Simulation summary

r²SCAN+rVV10 gives Pt_{Zn} in zincblende zinc telluride a Bader charge of the Pt atom in charge state -1 of -0.47 e and a Bader charge of the Pt atom in charge state -2 of -0.64 e.
DFT-r2SCAN gives Pt_{Zn} in MgZn₇Se₈ (F-43m, #216) (chemically ordered alloy, 4b site, 4 Se neighbors, mean bond length 2.47 Å) (remark: this charge state isn't settled) a Bader charge of the Pt atom in charge state +1 of 0.19 e.